Compound & Space group & Case & Functional & Remark & Result \\
\hline
bare Ta(110) surface & - & ordered monolayer of the carboxylic acid C12H25NO2 (R-COOH → RCOO* + ½ H2, R = 11-aminoundecyl), grafting density 3.72 molecules/nm², 2 per simulation cell & rev-vdW-DF2 & this kind of calculation missed its lab check; such changes were mostly too negative; a carboxylate has bent over, and binds through its carbon too & work function shift relative to the uncoated surface -1.33 eV \\
tetragonal strontium titanate & I4/mcm, tetragonal & gold substitutional on titanium, charge -2, spin 1/2, about C1 symmetry, nucleus: Sr with 11 O at 2.55 to 2.91 Å, 3.4 Å from the atom with the most spin & PBEsol on HSE06 geometries & this charge is never the stable one; some of the distortion may be the host's own; the isotropic part lacks core polarization & strontium-87 Fermi-contact hyperfine coupling 0.68 MHz; ⁸⁷Sr anisotropic hyperfine coupling b (A∥ = a + 2b) -0.03 MHz \\
reconstructed clean β-Si₃N₄(0001) surface after adsorption of 1.3 HF molecules per nm² & - & 1.50 nm² slab cell & r2SCAN+rVV10 & - & change in vacuum level on surface modification, aligned to the potential in the slab interior -0.39 eV \\
180° domain wall of (010) orientation in ZrO₂ in its polar orthorhombic Pca2_1 structure & - & locally Pbca domain wall (inverted tetragonal pattern, polar layers not shifted), a and b strained by 0% and +1.5% & HSE06 on r2SCAN+rVV10 geometries & not checked against measurements & domain wall energy density 10.8 mJ/m² \\
BP (F-43m) with 6.25% of the P atoms replaced by Se (2.7×10²¹ cm⁻³) & - & periodic dopants in the neutral charge state, lattice vectors of the r2SCAN-relaxed undoped host & DFT (r2SCAN) & not checked against measurements & SOC correction to E_F − E_C in a rigid-band model of the pristine host at equal electron density 0.000 eV \\
α-cristobalite SiO₂(101) slab terminated by 2.4 Me3SiO and 2.4 OH groups per nm² of surface & - & C atom (in a molecule with no bond to the surface; bonded to 2 H, O and C; one of 3 alike) of intact adsorbed (3-aminopropyl)triethoxysilane, coverage 0.61 × 10¹⁴ cm⁻² & HSE06 ΔSCF on r2SCAN+rVV10 geometries & not checked against measurements; one of several forms of this termination & core-level C 1s binding-energy shift (relative to C bonded to 2 H, O and C in gaseous APTES) -0.32 eV \\
AlH₃Cl + NiCl → AlH₂Cl + NiHCl reaction with all species adsorbed on Al-terminated NiAl(100) & - & - & RPBE//rev-vdW-DF2 & - & activation barrier from reactants adsorbed at infinite separation 0.68 eV \\
pentatitanium trisilicide & P6₃/mcm, hexagonal & cadmium substitutional on silicon, chemical potentials bounded by the elemental phases or spontaneous vacancy formation, competing compounds not considered & PBEsol on r2SCAN geometries & not checked against measurements & dissolution energy of Cd from bulk Cd (Ti-rich) 0.77 eV; dissolution energy of Cd from bulk Cd (Si-rich) 3.01 eV \\
Al(CH3CH(CH2)CH3)(Me-amd) adsorbed on Al/Cu-terminated η2-CuAl(001) (axes b < c < a) & - & Me-amd: N,N'-dimethylacetamidinate & optB88-vdW//rev-vdW-DF2 & the same calculation in rev-vdW-DF2 missed its lab check & formation energy w.r.t. Al(s) + CH₄(g) + NH₃(g) + H₂(g) 3.27 eV \\
aqueous cleavage of the Zn-O bond of Zn(OH)(H2O)2-OZn(OH)(H2O)2 (a cluster model of an oxide of In, Ga, Zn or Sn, such as IGZO or ITO) by HF2⁻ with NH4⁺ & - & 3 additional explicit water molecules, 1 M preassociated etchant, incoming ligand binds to the metal first & PBE0-D3(BJ)/SMD//B3LYP-D4 & this method missed its lab check; includes the metal's uptake of water; the metal may hold too few waters; forms with a further bridge, which can be much lower, were left out & free energy of the pre-reaction complex with respect to the isolated reactants at 25 °C -30.9 kJ/mol; Gibbs free energy of the first transition state (Zn-F bond formation) relative to the separated reactants at 25 °C -17.9 kJ/mol; Gibbs free energy of TS2 (Zn–O bond cleavage) relative to the separated reactants at 25 °C -6.3 kJ/mol; Gibbs free energy of the product complex relative to the separated reactants at 25 °C -26.6 kJ/mol \\
(0001)-oriented wurtzite-phase ZnO, surface-hydroxylated to 5.6 bridging OH groups/nm² & - & surface Zn atom (bonded to 3 O, and to O of the adsorbate; 1.1 Å below the adsorbate-free surface's top heavy atom; one of 2 alike) beside the adsorbed product of the step OH* + AcOH → OAc* + H2O, coverage 0.92 × 10¹⁴ cm⁻² & HSE06 ΔSCF on r2SCAN+rVV10 geometries & the slab has an unscreened polarization field; the slab's own field lowers the top's lines by roughly 0.2 eV against the substrate's; its calibration, in a metal, may not carry over; the product may have lower forms & binding energy E_b of the zinc 2p3/2 level with respect to the vacuum level of the surface without adsorbates (calibrated to one measured line) 1024.41 eV \\
a-InGaO (In:Ga = 2:1) & - & O atom (bonded to 2 In and 1 Ga; 3.53 Å from the defect) at an O vacancy holding two H (charge +2; as one H on metal and a hydroxyl; the missing O was bonded to 1 In and 2 Ga; nearest metals Ga at 1.8 Å, Ga at 2.0 Å, In at 2.6 Å, In at 3.3 Å and In at 3.3 Å) & HSE06 on r2SCAN geometries & such values missed their lab check; a learned potential made the glass; includes a lasting rearrangement of the glass & ¹⁷O C_Q 3.14 MHz \\
a single Co adatom on Cu(100) with Pd in a quarter of its top layer & - & - & r2SCAN+rVV10 & this method missed its lab check on metal adatoms; the added element's arrangement is assumed & E_ads (vs. isolated atom, negative = bound) -3.432 eV \\
gas-phase dissociative ionization e⁻ + YCp2(SiH3) → YCp(SiH3) + Cp⁺ + 2 e⁻ & - & - & r2SCAN-D4//ωB97X-D3(BJ) & not checked against measurements & thermochemical threshold at 0 K 12.71 eV \\
TaBr₅* + H* → TaBr₄* + HBr* step on Al-terminated Al₃Ta(110) bearing a H precoverage of 17.2 atoms per nm² & - & slab cell with a surface area of 1.4 nm² & harmonic transition-state theory on optB88-vdW//rev-vdW-DF2 & the same calculation in rev-vdW-DF2 missed its lab check on clean surfaces' barriers; the surface itself rearranges; the layer rearranges into a higher form than its reference, and a lower one may exist; it may split as it lands; the barrier may be too high, as the path starts above the reactants' lowest state; close to its periodic image, so may depend on the cell's size; the search may have missed a lower arrangement of the layer; may include a further rebuilding of the surface; the path's real top is probably higher; only an estimate, as no saddle converged; may be too fast, as any rise to the separated fragments isn't counted & log₁₀(k_1/s⁻¹), forward step, per site with θ = 1 for each adsorbed reactant, T = 200 °C -25.5; log₁₀(k_1/s⁻¹), forward step, per site with θ = 1 for each adsorbed reactant, T = 300 °C -18.7; log₁₀(k_1/s⁻¹), forward step, per site with θ = 1 for each adsorbed reactant, T = 400 °C -13.9 \\
the reaction SiFCH3* → CH3* + SiF* on Si/Ti-terminated C54-TiSi2(131) (axes a < b < c) & - & - & rev-vdW-DF2 & a reactant or product has no intact minimum & C–Si distance in the transition state, breaking bond 3.97 Å; TS imaginary mode frequency with a frozen slab (absolute value) 48 cm^-1; total net Bader charge of the adsorbed species in the TS geometry -0.77 e \\
3C-silicon carbide & F4̄3m, cubic & zinc substitutional on silicon, spin state with total moment 2 μB for defect charge 0 and 1 μB for defect charge -1 & HISS + one-dimensional multiphonon theory with HSE06 coupling & from an extrapolated curve; other routes probably dominate; such values missed their lab check badly, and real capture can be far faster & direct multiphonon hole capture cross-section at 300 K, charge state -1 2.6e-16 cm² \\
Cl₂ adsorbate on a clean bixbyite Y₂O₃(111) slab & - & molecular adsorption, coverage 0.52 nm⁻² & r2SCAN+rVV10 & at best metastable, as a reacted form is lower in r2SCAN+rVV10 & shortest bond from adsorbate Cl to surface Y 2.75 Å; largest Δd(Cl-Cl) on adsorption 0.218 Å \\
2-atom Ta cluster on TiN(111) capped by 1 ML F occupying the N sites of the following layer & - & lowest-energy structure found, surface reactions included & RPBE & the same calculation in r2SCAN+rVV10 missed its lab check; it reacts with the surface, and a lower structure may well be missing; an idealized termination & E_b/n relative to isolated adatoms (positive = attractive) 0.72 eV; formation energy per metal atom (reference: bulk metal) 2.36 eV; average energy per atom needed to remove all atoms of the cluster from the surface to vacuum as free atoms 5.11 eV \\
bare Si₀.₅Ge₀.₅(100) in the p(2×2) buckled-dimer reconstruction & - & Cl atom (bonded to Ge of the surface) of reacted ClF3 (split into Cl (on Ge) and 3 × F (on Si)), coverage 0.82 × 10¹⁴ cm⁻² & HSE06 ΔSCF on r2SCAN+rVV10 geometries & not checked against measurements; one random arrangement of the alloy; other products may be lower & Cl 2p3/2 chemical shift referenced to the chlorine atom bonded to 3 F in the free ClF₃ molecule -9.93 eV \\
zinc-blende gallium arsenide & F4̄3m, cubic & complex formed by a gallium-on-arsenic antisite defect and a beryllium substitutional on gallium, q = -1, C3v & PBEsol at r2SCAN's lattice & - & mean bond length d_Be–As from the defect Be to its 3 nearest As atoms (64-atom host supercell, 1×1×1 k-mesh) 2.217 Å \\
niobium disilicide & P6₂22, hexagonal & W solute, chemical potentials bounded by the elemental phases or spontaneous vacancy formation, competing compounds not considered & DFT (r2SCAN) & this method missed its lab check & equilibrium activation energy Q for diffusion via Nb vacancies in the Nb-rich limit, measured from its lowest-energy site 9.22 eV; Si-rich equilibrium activation enthalpy of diffusion via V_Nb, with its most stable site as the zero of energy 7.62 eV \\
TiBr₄ on Si(111) whose top Si atoms each carry one H & - & molecular adsorption, coverage 0.87 nm⁻² & r2SCAN+rVV10 & - & distortion energy of the surface on adsorption 0.00 eV; adsorbate contribution to the deformation energy 0.00 eV; interaction energy of the deformed adsorbate and surface -0.35 eV; ΔE_c,nl on adsorption (nonlocal dispersion term) -0.28 eV; change in vibrational zero-point energy (ZPE) due to adsorption 0.01 eV; maximum harmonic frequency of the adsorbate 400 cm^-1 \\
ruthenium & Fm3̄m, cubic & under (111)[112̄] shear, all other stress components relaxed & DFT (r2SCAN) & - & min. phonon freq. (7% shear strain, small-supercell q-points, excl. Γ acoustic modes, imaginary if < 0) 2.27 THz \\
gaseous ScH(tBu)2 & - & name: bis(tert-butyl)hydridoscandium & binary-encounter-Bethe (BEB) theory on G0W0 levels//ωB97X-D3(BJ) & not checked against measurements & total electron ionization cross section at 8 eV 0.150 Å²; total electron ionization cross section at 10 eV 1.25 Å²; total electron ionization cross section at 12 eV 2.55 Å²; total electron ionization cross section at 15 eV 5.65 Å²; total electron ionization cross section at 20 eV 12.3 Å²; total electron ionization cross section at 30 eV 21.4 Å² \\
cluster of 4 silver atoms on the molybdenum (110) surface with half a monolayer of oxygen ordered (2×1) in threefold hollow sites & - & best structure from the search, no reaction with the substrate & DFT-PBEsol & the same calculation in r2SCAN+rVV10 missed its lab check; a larger cell may hold a lower, longer shape; rests on an intact structure that is metastable against reacting with the surface & energy to split into supported clusters of 2 and 2 atoms -0.28 eV \\
Pca2_1 HfO₂ (001) slab in vacuum (6 cation layers) & - & polarization along c, 1×2 cell, OH⁻-capped positive face and H⁺-capped negative face with 2 of each per cell, 1 Ta replacing Hf and 1 N replacing O per 52 Å² cell, dopants in the outermost cation layer of the H⁺-capped face & LDA on r2SCAN+rVV10 geometries & not checked against measurements; sensitive to the arrangement of H & change in vacuum-level offset upon doping (positive-polarization face minus negative-polarization face) -1.14 eV \\
short-circuited Mo(110)/HfO₂(001)/Mo(110) capacitor with a polar Pca2_1 film & - & 8 cation planes thick, bcc Mo strained to fit the film, abrupt single-domain model, polarization counted from cubic fluorite, with 1/2 O added and 1/2 H added for each outermost cation at its top interface, polarized away from the top interface & TASK on r2SCAN+rVV10 geometries & the same calculation in HSE06 missed its lab check & φ_Bn at the interface where P points from the electrode into the film 2.47 eV; n-type Schottky barrier with polarisation pointing towards the interface 2.86 eV; p-type Schottky barrier with polarisation pointing away from the interface 3.37 eV; hole barrier Φ_h at the interface with positive bound polarization charge 2.99 eV \\
titanium carbide & Fm3̄m, cubic & oxygen interstitial, minimum-energy configuration, O_C plus kicked-out C, O coordination 6 Ti + 1 C, off-lattice host C, O₂(g) as the O reservoir & DFT (r2SCAN) & not checked against measurements & dissolution energy neglecting zero-point vibrations -1.15 eV; dissolution energy including zero-point vibrational energy -1.13 eV \\
Hf-N cleavage by aqueous HF₂⁻ etchant on surface-oxidized Hf nitride (surface cluster model Hf(OH)₃-NHHf(OH)₃) & - & 3 extra explicit H2O, [etchant] = 1 M, incoming ligand coordinates to the metal first & LC-ωPBE-D3(BJ)/SMD//B3LYP-D4 & this method missed its lab check; no saddle was found, so a constrained structure stands in for it; includes the metal's uptake of water; the metal may hold too few waters; forms with a further bridge, which can be much lower, were left out & free energy at 25 °C of the third activated complex (cleavage of the Hf-N bond) with the separated reactants taken as zero -176.9 kJ/mol \\
nickel interstitial in amorphous Nb₂O₅ & - & defect charge 0, ensemble average over cells & DD-PBE0 on r2SCAN geometries & not checked against measurements; a learned potential made the glass; charge or spin leaves the guest in some cells; an electronic state is unsure & overall barrier to travel 10 Å from the most stable position 1.15 eV \\
a-GaZnO (Ga:Zn = 5:1) & - & H atom (neighbours Ga at 1.56 Å (which has 3 O); nearest O at 2.53 and 2.61 Å) at an O vacancy holding one H (charge +1; as H on metal; the missing O was bonded to 2 Ga and 1 Zn; nearest metals Ga at 1.8 Å, Ga at 2.2 Å, Zn at 2.4 Å, Ga at 2.9 Å and Ga at 3.1 Å) & HSE06 on r2SCAN geometries & such values missed their lab check, which had only other elements; a learned potential made the glass & C_Q(²H) 0.087 MHz; EFG tensor asymmetry 0.03 \\